First-principles data

r2SCAN meta-GGA run on RhTi7 in Fm-3m, cubic finished: formation energy = -0.06 eV atom⁻¹
HSE06 hybrid DFT run on Ag2CuPS4 in Aem2, orthorhombic finished: formation energy = -0.31 eV atom⁻¹
MACE-MPA-0+D3(BJ) (machine-learned potential) run on Bi4HfPt4Zr2 in Ama2, orthorhombic finished: formation energy = -0.58 eV atom⁻¹
r2SCAN meta-GGA run on Fe2InTi2 in P4/mbm, tetragonal (remark: doubtful) finished: formation energy = -0.11 eV atom⁻¹